DFT results

## ordered Ge0.875Si0.125 (Cm, no. 8), uniaxial strain ∥ [100]: +0.75%
GFN1-xTB (tight binding) results
energy relative to the unstrained cell: 0.416 meV/atom
uniaxial stress, positive in tension: 0.738 GPa

## WMoRu5Ag (Amm2, no. 38), biaxially strained by +0.8% in the (001) plane
PET-MAD-S 1.6 (machine-learned potential) results
energy relative to the unstrained cell: 2.341 meV/atom
mean in-plane stress, positive in tension: 3.299 GPa